ωB97M-V//ωB97X-D3(BJ) run on dissociative ionization of gas-phase GeH2Cl2 by electron impact to give GeHCl2⁺ + H + 2e⁻ (remark: not checked against measurements) finished: thermochemical threshold energy at 0 K = 11.54 eV
ωB97M-V/SMD//B3LYP-D4 run on aqueous oxidation of the Si-Si bond of SiH2(OH)-Si(SiH3)(GeH3)2 (a cluster model of SiGe) by HO2⁻, microsolvated by 3 additional H2O, c(etchant) = 1 mol/L, oxidation in multiple steps (remark: this method missed its lab check; the change with temperature is unreliable) finished: Gibbs energy barrier at 80 °C (largest rise from the reactants or any minimum reached first) = 33.1 kJ/mol, log10 of the Eyring rate per bond in s⁻¹ (80 °C, 1 mol/L of etchant) = 8.0
r2SCAN+rVV10 run on OH-terminated amorphous SiO2 (4.1 OH nm⁻²), reaction O-H* + SiH3Me → O-SiH2Me* + H2 (first ligand exchange), calculated in a cell of 1.45 square nanometers (remark: one patch of a glass that a learned potential made) finished: zero-point correction to the activation barrier (from the adsorbed state) = -0.11 eV, zero-point correction to the transition-state energy (relative to the separated reactants) = -0.09 eV, zero-point correction to the adsorption energy before reaction = 0.03 eV, zero-point correction to the reaction energy (from the separated reactants to the separated products) = -0.18 eV
CCSD(T)//ωB97X-D3(BJ) run on dissociation of an isolated SnOI molecule into SnO and I⁻ upon capture of a free electron (remark: not checked against measurements) finished: thermochemical threshold energy at 0 K = -2.43 eV
scalar-relativistic PBE0 run on pair of neutral Cl and Mn atoms in vacuum, lowest potential curve found, separated-atom asymptote set to zero (remark: not checked against measurements) finished: interaction energy (1.1 Å apart) = 42.26 eV, interaction energy (1.2 Å apart) = 26.75 eV, interaction energy (1.3 Å apart) = 16.43 eV, interaction energy (1.4 Å apart) = 9.459 eV, interaction energy (1.5 Å apart) = 4.755 eV, interaction energy (1.6 Å apart) = 1.629 eV
RPBE//rev-vdW-DF2 run on CH3CC/Mo(110) (remark: the same calculation in rev-vdW-DF2 missed its lab check) finished: formation energy (against CH4(g) and H2(g)) = 2.42 eV
transition-state theory on r2SCAN+rVV10 run on amorphous HfO2 surface with an OH density of 6.7 nm⁻², methoxo(methyl)bis(methylcyclopentadienyl)hafnium adsorbed on a full inhibitor layer of (dimethylamino)trimethylsilane (bound by SiMe3(NMe2) + H* → SiC3H9* + C2H7N; 2.5 per nm²), less one molecule per cell,, at a gas pressure of 10 Pa, in a 1.19 nm² simulation cell (remark: not checked against measurements; one patch of a glass that a learned potential made; with estimated vibrations) finished: log10 of the equilibrium fractional coverage by the intact molecule, ignoring reactions (250 °C) = -4.9
ωB97X-D3(BJ) run on the product complex of the gas-phase ligand exchange NbCl5 + Al(CH3)3 → Nb(CH3)Cl4 + Al(CH3)2Cl, singlet finished: Al-Cl distance (bond that the reaction forms) = 2.28 Å, Al-Cl Mayer bond order (bond that the reaction forms) = 0.61
LDA run on few-layer MoS2 (5 layers, stacked AbA CaC AbA CaC AbA), site letters run upward through the stack, cations lowercase and anions uppercase (remark: not checked against measurements; the LDA lacks long-range dispersion) finished: interlayer binding energy (per interface) = 12.58 meV/Å²
rev-vdW-DF2 run on elementary step AlClI2* → AlI2* + Cl* at the Al/Rh-terminated (110) surface of RhAl (remark: this method missed its lab check; the saddle has no imaginary mode on a rigid slab) finished: energy of the transition state relative to the gas-phase reactant = -2.44 eV
TASK on r2SCAN geometries run on Ia-3 In2O3 with 9.5×10²⁰ La atoms/cm³ occupying 3.12% of the In positions, uncharged dopants in a regular array, each next to 6 oxygen atoms, r2SCAN lattice as before doping, point symmetry 2 at the dopant, SOC ignored (remark: not checked against measurements; another form is close in energy, and other methods may prefer it) finished: number of free carriers per dopant in the host's bands = 0.00
PBEsol run on rutile TiO2 with 4 Al for Ti and 2 O vacancies in 16 formula units, lowest arrangement found, stress-free (remark: not checked against measurements) finished: energy relative to 0.75 rutile TiO2 + 0.125 corundum Al2O3 = 146.0 meV per formula unit
r2SCAN run on β-silicon nitride, titanium-for-silicon substitution, total spin moment of 1 μB in the -1 charge state and 2 μB in the -2 charge state (remark: such barriers missed their lab check, and real ones can be far lower) finished: classical capture barrier from the configuration-coordinate curves (electron capture at charge -1) = 0.07 eV, Marcus capture barrier (electron capture at charge -1) = 0.07 eV
r2SCAN-D4//ωB97X-D3(BJ) run on gaseous Ti(NEt2)2⁻, doublet, anion of: bis(diethylamido)titanium finished: electronic energy of the quartet relative to the doublet = 0.12 eV
HISS run on Cl on O's site in amorphous Ga2O3, at an O site originally bonded to Ga at 1.83 Å, Ga at 1.91 Å, Ga at 1.92 Å (remark: a learned potential made the glass; not checked against measurements; one site in one model; the ion has left its site, so it's more like an interstitial near a neutral vacancy) finished: transition level below conduction band (+1/-1) = 0.50 eV
rev-vdW-DF2//r2SCAN+rVV10 run on model native oxide of Cu: Cu2O(100), bridging OH coverage 5.6 per nm², reaction Ru(tmm)(CO)3 → Ru(tmm)(CO)2* + CO (Ru(tmm)(CO)3 = tricarbonyl(trimethylenemethane)ruthenium) at a full inhibitor layer of (dimethylamino)trimethylsilane (bound by SiMe3(NMe2) + H* → SiC3H9* + C2H7N; 2.8 per nm²), less one molecule per cell,, cell footprint 1.43 nm² (remark: not checked against measurements) finished: transition-state energy (relative to the separated reactants) = 1.43 eV, activation barrier (from the adsorbed state) = 2.01 eV, shift of the transition-state energy by the inhibitor (inhibited less uninhibited surface, each at its best site) = 0.51 eV, reaction energy (from the separated reactants to the adsorbed products) = 1.18 eV, reaction energy (from the separated reactants to the separated products) = 1.13 eV
rev-vdW-DF2 run on loss of one H atom from adsorbed CH3NH2 to the surface, forming CH2NH2* and H*, on Al-terminated Al3Ti(110) finished: C-H distance in the transition state (breaking bond) = 1.52 Å, magnitude of the transition state's imaginary frequency (rigid slab) = 1349 cm-1, net Bader charge on the adsorbate in the transition state = -0.80 e, zero-point correction to the forward barrier = -0.19 eV
transition-state theory on rev-vdW-DF2//r2SCAN+rVV10 run on bare Ru(0001) surface, reaction RuCp2 → C10H9Ru* + H* (by C-H scission; RuCp2 = bis(cyclopentadienyl)ruthenium) at a full inhibitor layer of 3-hexyne (bound by hexyne → C6H9* + ½ H2; 3.2 per nm²), at a gas pressure of 10 Pa, in a 1.57 nm² simulation cell (remark: not checked against measurements; a higher saddle may lie on the way; the inhibitors move aside, over an unknown barrier; with estimated vibrations) finished: Arrhenius activation energy of the reaction from the adsorbed state (250 °C) = 2.86 eV, log10 of the rate constant of the reaction from the adsorbed state in s⁻¹ (250 °C) = -15.5, log10 of the reverse rate constant in s⁻¹ (250 °C) = 6.0, log10 of the reaction probability per collision (250 °C) = -27.4
HSE06 run on substitutional F at the O site in a-InGaZnO with In:Ga:Zn = 1:1:2, average of 5 sites where the defect anion has 1 In and 2 Zn neighbors, Fermi level at the CBM, relative to ½F2 and ½O2 (remark: a learned potential made the glass; not checked against measurements) finished: formation energy (charge +1) = -0.71 eV
r2SCAN+rVV10//rev-vdW-DF2 run on atomic F adlayer on Al/Co-terminated CoAl(110), 0.91 nm² of surface per periodic cell (remark: not checked against measurements; the slab's lower magnetic state isn't used) finished: mean formation energy per adsorbate (1.1 per nm², against F2(g)) = -3.82 eV, mean formation energy per adsorbate (4.4 per nm², against F2(g)) = -4.00 eV, mean formation energy per adsorbate (8.8 per nm², against F2(g)) = -3.97 eV
ωB97M-V//ωB97X-D3(BJ) run on gas-phase dissociation BH2Me⁺ → BH2 + CH3⁺ (remark: not checked against measurements) finished: dissociation energy at 0 K = 3.49 eV
HSE06+rVV10 on r2SCAN+rVV10 geometries run on Mg single atom on pristine 1T-phase PtSe2 monolayer, free-standing, relaxed adsorbed position, 48 atoms per periodic cell of the sheet finished: highest filled level relative to the vacuum (on the atom's side) = -4.83 eV, lowest empty level relative to the vacuum (on the atom's side) = -3.75 eV
r2SCAN+rVV10 run on mixed H/Br-terminated Si(100)-(2×1), made from the one-H-per-dimer-atom surface by replacing 1.7 H per nm² with Br, removal of one surface atom as SiBr(g), simulation cell with a 1.18 nm² cross-section parallel to the surface (remark: not checked against measurements; an upper bound) finished: removal energy (at the easiest site found, with any ligands taken from the surface) = 6.35 eV
binary-encounter-Bethe (BEB) theory on Hartree-Fock orbitals with an ωB97M-V threshold run on gaseous ZnCl(Me-amd), name: chloro(N,N'-dimethylacetamidinato)zinc (remark: not checked against measurements) finished: peak total electron-impact ionization cross section = 19.3 Å², electron energy at the peak of the ionization cross section = 80 eV